1. baddeleyite-type hafnium oxide, scandium substituting for hafnium next to the oxygen vacancy, charge 0, spin 1/2, on the O site with 3 Hf at a mean 2.08 Å, about C1 symmetry, nucleus: O with 3 Hf at 2.10 to 2.26 Å and 1 Sc at 2.23 Å, 4.43 Å from the atom with the most spin: DD-PBE0 on HSE06 geometries isotropic ¹⁷O hyperfine coupling a -11.3 MHz, axial ¹⁷O hyperfine coupling b (A∥ = a + 2b) -3.82 MHz, quadrupole coupling eQVzz/h of ¹⁷O 1.08 MHz, net spin on the atom (in its Voronoi cell) 0.055 electrons
2. monoclinic zirconia, nitrogen substituting for oxygen next to niobium substituting for zirconium, charge -1, spin 1/2, on the O site with 4 Zr at a mean 2.21 Å, about C1 symmetry, nucleus: O with 3 Zr at 2.16 to 2.26 Å and 1 Nb at 2.20 Å, 2.2 Å from the atom with the most spin: HSE isotropic ¹⁷O hyperfine coupling a -0.24 MHz, axial ¹⁷O hyperfine coupling b (A∥ = a + 2b) -3.73 MHz, quadrupole coupling eQVzz/h of ¹⁷O -1.06 MHz, field-gradient asymmetry η 0.31, net spin on the atom (in its Voronoi cell) 0.036 electrons, net p spin on the atom (in its PAW sphere) 0.009 electrons